Calculated properties

## SnSO4 in P-1
r2SCAN+rVV10 results
tin electric field gradient (V$_{zz}$): -18.4 ×10²¹ V/m²
tin electric field gradient (EFG) asymmetry parameter: 0.06
sulfur electric field gradient (V$_{zz}$): 1.38 ×10²¹ V/m²
sulfur electric field gradient (EFG) asymmetry parameter: 0.87
magnitude of e²qQ/h at the S site: 2.31 MHz
highest S NQR frequency: 1.29 MHz

## Cu2 O6 Os1 Zn1 in C2/c
r2SCAN+U results
copper electric field gradient (V$_{zz}$): -4.07 ×10²¹ V/m²
copper electric field gradient (EFG) asymmetry parameter: 0.13
magnitude of e²qQ/h at the Cu site: 21.7 MHz
highest Cu NQR frequency: 10.9 MHz
zinc electric field gradient (V$_{zz}$): -5.04 ×10²¹ V/m²
zinc electric field gradient (EFG) asymmetry parameter: 0.52

## Sr4Te3I2 in C2/m
r2SCAN+rVV10 results
iodine electric field gradient (V$_{zz}$): 6.97 ×10²¹ V/m²
iodine electric field gradient (EFG) asymmetry parameter: 0.20
magnitude of e²qQ/h at the I site: 116 MHz
highest I NQR frequency: 34.5 MHz

## Ag1 Ca1 La1 Se1 Te2 in Cmcm
r2SCAN+rVV10 results
silver electric field gradient (V$_{zz}$): 2.11 ×10²¹ V/m²
silver electric field gradient (EFG) asymmetry parameter: 0.70
calcium electric field gradient (V$_{zz}$): -1.34 ×10²¹ V/m²
calcium electric field gradient (EFG) asymmetry parameter: 0.50
magnitude of e²qQ/h at the Ca site: 1.33 MHz
highest Ca NQR frequency: 0.277 MHz